DFT results

We ran DFT (r2SCAN) on Fe3MnB4 (Pmm2) and found that its states at the Fermi level is 0.42 per eV per atom.
When IrRh2W (Cmcm) is calculated with DFT (r2SCAN), the states at the Fermi level is 0.68 per eV per atom.
We ran DFT (r2SCAN) on K2Br3F6 (C2/c) and found that its states at the Fermi level is 0.18 per eV per atom.
When Zr5Mn4In (P4/mmm) is calculated with DFT (r2SCAN), the states at the Fermi level is 0.69 per eV per atom.
We ran DFT (r2SCAN) on Sn5Sc2 (Pmmn) and found that its states at the Fermi level is 0.39 per eV per atom.
We ran DFT (r2SCAN) on Sn3AuCa4 (Pmm2) and found that its states at the Fermi level is 0.58 per eV per atom.
We ran DFT (r2SCAN) on CuHf4Si4 (C2/m) and found that its states at the Fermi level is 0.32 per eV per atom.
We ran r2SCAN+rVV10 on Bi4Ba2Sb (I4/mmm) and found that its states at the Fermi level is 0.62 per eV per atom.
We ran DFT (r2SCAN) on Pd4HgF12 (I4/mmm) and found that its states at the Fermi level is 0.093 per eV per atom.
We ran DFT (r2SCAN) on IrNi2Sc8 (C2/m) and found that its states at the Fermi level is 0.77 per eV per atom.
When SnLaGe2 (P4/mmm) is calculated with DFT (r2SCAN), the states at the Fermi level is 0.55 per eV per atom.
We ran DFT (r2SCAN) on SnGa9Y2 (P4/mmm) and found that its states at the Fermi level is 0.44 per eV per atom.